Calculated properties

Crystal  System  Functional  Remark  n-type Schottky barrier for P away from the electrode relative to P toward it [eV]  Effective screening length λ [Å]
a shorted capacitor of wurtzite Al0.67Sc0.33N (0001) between Ti-ended TiN(111) electrodes  8 cation planes thick, ordered alloy with zigzag chains of the rarer cation, rock-salt TiN strained to fit the film, abrupt single-domain model, with Sc in place of all the outermost cations at its top interface, at the top electrode  r2SCAN+rVV10  this method missed its lab check; the electrode is strained by up to 5.6%; carriers spilled into the film in r2SCAN+rVV10, so barriers and fields reflect a pinned band edge, not the interface; includes any change in the interface's bonding  -2.10  -0.078